Calculated properties

[r2SCAN meta-GGA] orthorhombic Sr2RhO3 [#71], (101) facet, outermost layer Sr, subsurface O: calculated surface gap = 0.21 eV
[r2SCAN meta-GGA] orthorhombic copper selenophosphate [#31], (110) facet, outermost layer CuSe, subsurface CuSe and Cu: calculated surface gap = 0.34 eV